First-principles data

GaN (P63mc), decohesion at a (10-10) layer of interstitial lithium atoms, wurtzite-type, 1 Li per 4 planar primitive cells (1.51 at./nm²), electrically neutral cell, fracture through the 1.84 Å gap between atomic planes, Ga and N in the outermost layer of each face by r2SCAN meta-GGA (remark: not checked against measurements) → change in rigid work of separation per Li atom relative to the pure crystal -2.50 eV, theoretical cohesive strength for rigid-block separation 33.5 GPa, relative change in peak traction with respect to the pure crystal -10.3 %